DFT results

With r2SCAN with hybrid band edges, we obtain for amorphous Sr0.7Si0.3O1.3 on 4H-SiC (remark: a learned potential made the glass; this method failed a lab check: barrier for electrons) a conduction-edge offset (barrier for electrons) of 0.697 eV.